Calculated properties

At the DFT (r2SCAN) level, O vacancy with added H near the amorphous SiO2/amorphous InGaZnO4 interface (distance from interface 1 into the amorphous InGaZnO4: 2.2 Å) (remark: one site in one model; one charge is only metastable; the passivant doesn't stay bonded at the defect; includes a wider rearrangement of the stack; its depth differs with its charge; the same calculation in HSE06 missed its lab check) shows a thermodynamic transition level ε(+3/+2) relative to the valence band maximum of amorphous InGaZnO4 of 2.77 eV.
According to LAK, hexagonal Hf3Cu4Ge2 (P-62m) (r2SCAN lattice parameters and atomic positions) has a ⟨v_F⟩ of 3.60 ×10⁵ m/s.
At the LDA on PBEsol geometries level, randomly placed C atoms on N sites in TaN (Fm-3m) (2.9 per 100 lattice sites, or 6% of the N sites) (remark: the perfect host distorts too) shows an electronic density of states at the Fermi energy, N(E_F) of 0.28 states/(eV atom).
At the ωB97M-V//ωB97X-D3(BJ) level, the gas-phase dissociative electron attachment e⁻ + IrFCl → IrCl⁻ + F (remark: not checked against measurements; a ground state's spin is unsure) shows a thermochemical threshold at 0 K of 2.87 eV.
According to DD-r²SCAN, a chlorine-for-arsenic substitution in zinc-blende gallium arsenide (most favourable atomic arrangement for each defect charge) has a minimum principal component of the elastic dipole tensor for q = 0 (positive = expansive) of -8.6 eV, a second-largest principal component of the elastic dipole tensor for charge state 0 (positive if the defect expands the lattice) of 3.0 eV and a largest eigenvalue of the defect force-dipole tensor at charge 0 (positive when the defect expands the lattice) of 8.6 eV.
At the hybrid DFT (HSE06) level, oxygen vacancy in amorphous In–Ga–Zn–O (In:Ga:Zn = 4:2:3) (Δμ = 0 relative to ½O2, E_F = CBM, sample 1 with 168 atoms) (remark: a learned potential made the glass; not checked against measurements) shows a ΔE_f(min) + ΔE_m(long-range) for charge state +2 of 3.56 eV.
At the hybrid DFT (HSE06) level, a single O vacancy in the near-interface region of an amorphous Al2O3/(-201)-oriented β-Ga2O3 structure (at a depth of 2.6 Å in amorphous Al2O3 from interface 2, 3-fold coordinated by Al) (remark: one site in one model) shows a net spin magnetic moment in charge state +2 of 0.00 μ_B and a d_min(Al–Al) across the vacancy, q = +2 of 3.07 Å.
At the r²SCAN+rVV10 level, FeCp2 adsorbed on bare Cu(111) (not dissociated, surface concentration 1.14E14 cm-2) shows a shortest bond from adsorbate C to surface Cu of 2.70 Å.